DFT results

Ag(111)/Bi2Te3(0001) interface | r2SCAN+rVV10 (remark: this method failed a lab check: work of separation) | work of separation W_sep: 0.789 J/m2
film of LaSb5O12(10-14) on BaSnF6(01-12) | r2SCAN+rVV10 with HSE06 band edges | ΔE_v (film relative to the substrate): 3.75 eV | ΔE_c (film relative to the substrate): 0.700 eV
film of Ca3WO6(10-1) on CuInSe2(110) | r2SCAN+rVV10 with HSE06 band edges | ΔE_v (film relative to the substrate): -2.56 eV | ΔE_c (film relative to the substrate): 1.32 eV
LaOBr on WSi2N4 | r2SCAN+rVV10 with HSE06 band edges | ΔE_c (top layer relative to the bottom layer): 0.568 eV
P63mc BeO(11-20) on F-43m InAs(110) | r2SCAN+rVV10 with HSE06 band edges | ΔE_v (film relative to the substrate): -3.34 eV | ΔE_c (film relative to the substrate): 5.97 eV
Fm-3m Na2Se(110) on P21/m TiS3(001) | r2SCAN+rVV10 | work of separation W_sep: 0.309 J/m2 | closest atomic contact across the interface: 3.00 Å | interface dipole: -0.416 eV
CaHf0.25Sn0.75O3/CaSnO3 grown on SrTiO3(001) | a dielectric-dependent hybrid + spin-orbit coupling | ΔE_v (first layer relative to the second layer): 0.0986 eV | theoretical E_g(first layer): 5.87 eV | theoretical E_g(second layer): 5.19 eV
P-1 HfZrO4(101) [baddeleyite (-101)] on P21/m TiS3(001) | r2SCAN+rVV10 with HSE06 band edges | ΔE_v (film relative to the substrate): -0.812 eV | ΔE_c (film relative to the substrate): 3.47 eV